First-principles data

Crystal & Space group & Case & Functional & Remark & Result & experimental value \\
\hline
C2H2N2S2 & #61 & at 4.5 GPa & r2SCAN+D3(BJ) & doubtful: the cells may differ in a second way, such as a distortion that only some of them made, so their differences needn't come from the stated change & calculated band gap 2.85 eV & - \\
Al4MgPd5 & #123 & biaxially strained by -3% in the (100) plane & r²SCAN & - & density of states within about 0.2 eV of the Fermi energy 0.327 states/eV per atom; average in-plane stress (tensile positive) -4.166 GPa & - \\
Co3Ni4Pd & #10 & - & PBEsol & - & average volume per atom 11.0 Å³ per atom & - \\
Pt2Si3 & P63/mmc & - & PET-OMat-S (machine-learned potential) & - & average volume per atom 16.3 Å³ per atom & - \\
Al6MnPb2 & #189 & - & PBEsol & - & density of states within about 0.2 eV of the Fermi energy 0.369 states/eV per atom; spin polarization P close to the Fermi level -11.40 %; polycrystalline shear modulus in the Voigt-Reuss-Hill approximation 23.06 GPa; Hill-averaged Young's modulus 61.80 GPa; elastic stiffness coefficient c11 93.49 GPa; elastic stiffness coefficient c12 62.79 GPa & - \\
Re3Se2Te4 & P-6m2 & - & LDA & - & magnetic moment 0.00 Bohr magnetons per atom & - \\
cubic BaO3Ti & - & - & r²SCAN & - & polycrystalline shear modulus in the Voigt-Reuss-Hill approximation 118.7 GPa; Hill-averaged Young's modulus 292.1 GPa; elastic stiffness coefficient c11 315.5 GPa; elastic stiffness coefficient c12 113.0 GPa; elastic stiffness coefficient c44 132.0 GPa & Young's modulus = 120 GPa (cubic, ceramic, above Tc), C11 = 214 GPa (cubic), C12 = 140 GPa (cubic), C44 = 108 GPa (cubic, single crystal, paraelectric phase); BaO3Ti (tetragonal, P4mm): shear modulus = 67 GPa (293 K, polycrystal average from single-crystal data) \\
HfMo2N4V & #156 & - & r²SCAN & - & mass density 9.804 g/cm3; average nearest-neighbor distance 2.151 angstrom; cell length a 2.885 angstrom; cell length c 11.21 angstrom; average nearest-neighbor distance at the 6-coordinate Hf site 2.246 angstrom & - \\
Ga2TaZn & #123 & - & WC & - & density of states within about 0.2 eV of the Fermi energy 0.498 states/eV per atom & - \\
Mo2Nb4Ta3 & #164 & at 2 GPa & HSEsol+SOC & doubtful & density of states within about 0.2 eV of the Fermi energy 0.828 states/eV per atom & - \\
B4HfN4Sn7 & #8 & - & PBEsol & - & formation energy from the elements 0.17 eV/atom & - \\
Mn3Au5 & P4/mmm & - & PET-OMat-S (machine-learned potential) & - & polycrystalline shear modulus in the Voigt-Reuss-Hill approximation 22.86 GPa; Hill-averaged Young's modulus 64.36 GPa; elastic stiffness coefficient c11 119.8 GPa; elastic stiffness coefficient c12 119.2 GPa; elastic stiffness coefficient c13 101.2 GPa; elastic stiffness coefficient c33 163.2 GPa & - \\
NNi8 & #225 & uniaxially strained by +0.5% along [001] & LAK & - & magnetic moment 0.56 Bohr magnetons per atom & - \\
CuGeRh2 & #225 & - & PBEsol & - & average volume per atom 13.0 Å³ per atom & - \\
Ni5PdPt6 & #71 & - & PBEsol & - & average volume per atom 13.2 Å³ per atom & - \\
CrNi2Te4 & C2/m & - & HSE06 & doubtful & calculated band gap 0.00 eV & - \\